DFT results

Formula & Space group & Case & Theory & Remark & Theoretical E$_g$,surf [eV] \\
\hline
rhombohedral SnZnLa$_2$O$_6$(0001) surface & R$\bar{3}$, rhombohedral & outermost layer half a plane of Zn, subsurface LaO$_3$ & r2SCAN & - & 3.22 \\
V2SiO5 & Fddd & (011) surface, ending in half a plane of V over O & r2SCAN+U & - & 1.30 \\
monoclinic NaZnSO$_4$F(100) surface & C2/c, monoclinic & outermost layer O, subsurface O and NaZnSF & r2SCAN & - & 5.10 \\
Sr2SnSbAs & P21/m & (001) surface, ending in SrSb over Sn & r2SCAN+rVV10 & - & 0.52 \\
cubic Cd$_8$Te$_7$Se(110) surface & F$\bar{4}$3m, cubic & outermost layer half a plane of Cd$_4$Te$_4$, subsurface Cd$_4$Te$_3$Se & r2SCAN+rVV10 & - & 0.81 \\
hexagonal La$_5$Si$_3$O$_{13}$(0001) surface & P6$_3$/m, hexagonal & outermost layer La, subsurface 3 O & r2SCAN & - & 0.15 \\
cubic strontium magnesium tungstate(110) surface & - & outermost layer 2 O, subsurface Sr$_2$MgWO$_2$ & r2SCAN & - & 2.98 \\
6H-zinc(II) sulfide(21$\bar{3}$0) surface & - & outermost layer ZnS, subsurface ZnS & r2SCAN & - & 1.66 \\
monoclinic Li$_4$P$_2$O$_8$·4H$_2$O(100) surface & P2$_1$/c, monoclinic & outermost layer H, subsurface LiO & r2SCAN & - & 4.63 \\
tellurite (tellurium(IV) oxide) & - & (100)-oriented surface, outermost layer half a plane of Te, subsurface half a plane of O, half a plane of O, half a plane of O, half a plane of O, half a plane of Te and Te & r2SCAN+rVV10 & - & 2.56 \\
stibnite Sb2S3 & Pnma & (201) surface, ending in S over 2 Sb & r2SCAN+rVV10 & - & 1.32 \\
Zn3P2S8 & P-4n2 & (111) surface, ending in 4 S over 3 Zn & r2SCAN & - & 2.56 \\
rhombohedral terbium triformate (Tb(HCO$_2$)$_3$) & R3m, rhombohedral & (11$\bar{2}$0)-oriented surface, outermost layer O, subsurface H, C and O & r2SCAN & 4f levels left out & 4.58 \\
Ba3(PO4)2 & R-3m & (01-15) surface, ending in 3 O over O & r2SCAN & - & 4.82 \\
monoclinic V$_2$La$_5$O$_{12}$(100) surface & C2, monoclinic & outermost layer 2 La, subsurface 4 O & r2SCAN+U & - & 1.33 \\
monoclinic CaNb$_2$O$_{11}$P$_2$(010) surface & C2/c, monoclinic & outermost layer 2 O, subsurface 2 O & r2SCAN & - & 2.89 \\
wurtzite-stannite MnCu$_2$GeSe$_4$(010) surface & - & outermost layer 2 Se, subsurface 2 Cu & r2SCAN & - & 0.58 \\
monoclinic Ti$_2$CsCl$_7$(001) surface & P2$_1$/m, monoclinic & outermost layer Cs (out of CsCl$_3$), subsurface 3 Cl (out of CsCl$_3$) and Ti$_2$Cl & r2SCAN+U+rVV10 & - & 1.70 \\
Hg(NO3)I & Pnma & (001) surface, ending in I over 2 O & r2SCAN+rVV10 & - & 2.74 \\
Bi3TaO7 & C2221 & (110) surface, ending in half a plane of O over Bi, Bi, half a plane of O and O & r2SCAN & - & 2.62 \\
Tutton salt Rb$_2$Mn(SO$_4$)$_2$·6H$_2$O(10$\bar{2}$) surface & - & outermost layer H, subsurface H and H & r2SCAN+U & - & 4.06 \\
monoclinic Bi$_2$LaBaS$_6$(001) surface & P2$_1$/c, monoclinic & outermost layer Bi (out of BiS), subsurface S, S (out of BiS), Ba, S, LaS, S, Bi, S, S, Bi, S, LaS, S, Ba and BiS & r2SCAN+rVV10 & - & 0.00 \\
cubic rubidium auride (RbAu) & Pm$\bar{3}$m, cubic & (211)-oriented surface, outermost layer RbAu, subsurface RbAu & r2SCAN & - & 0.53 \\
RbVO(PO4) & P212121 & (010) surface, ending in O over P, 2 O and O & r2SCAN+U & - & 1.89 \\